With PET-MAD-S 1.6 (machine-learned potential), we obtain for V4Ag3CuO12 (space group Immm) a bulk elastic modulus of 222 GPa. Calculations on MgSiSbAs (space group I2_12_12_1) with DFT (PBEsol) yield a bulk elastic modulus of 52 GPa. With DFT (PBEsol), we obtain for ordered Sr0.5Ca2.5Mg2 (space group P4/mmm) a bulk elastic modulus of 23 GPa. Calculations on RhRbCs3O4 (space group Cm) with MACE-MPA-0 (machine-learned potential) yield a bulk elastic modulus of 22 GPa. Calculations on Nb2BaNaO6 (space group P4/mmm) with hybrid DFT (HSE06) yield a bulk elastic modulus of 197 GPa. Calculations on ordered Ba0.5Sr0.5PdPb3 (space group Amm2) with DFT (PBEsol) yield a bulk elastic modulus of 54 GPa. Calculations on CdHgZn2Se4 (space group Pm) with PET-MAD-S 1.6 (machine-learned potential) yield a bulk elastic modulus of 52 GPa. With rVV10, we obtain for ordered Al0.5Ga0.5Se (space group Cm) (remark: doubtful: it relaxed to a cell whose proportions differ from the given one's by over 8%) a bulk elastic modulus of 31 GPa. With r²SCAN+rVV10, we obtain for ordered WSnTe0.5S3.5 (space group P1) a bulk elastic modulus of 34 GPa. Calculations on Sc5S6 (space group C2/m) with PET-OMat-S (machine-learned potential) yield a bulk elastic modulus of 80 GPa. With rVV10, we obtain for HfTe (space group P4/nmm) a bulk elastic modulus of 51 GPa. Calculations on Cu2NiCo2 (space group R-3m) with DFT (PBEsol) yield a bulk elastic modulus of 202 GPa. With PET-OMAD-S (machine-learned potential), we obtain for BeMgSi2As3P (space group P1) a bulk elastic modulus of 72 GPa. Calculations on AlScSe2Te (space group Imm2) with DFT (PBEsol) yield a bulk elastic modulus of 48 GPa. With DFT (r2SCAN), we obtain for Pt2RhTi3 (space group P4/mmm) a bulk elastic modulus of 209 GPa. Calculations on Ga2PdRu (space group P4/mmm) with DFT (PBEsol) yield a bulk elastic modulus of 192 GPa.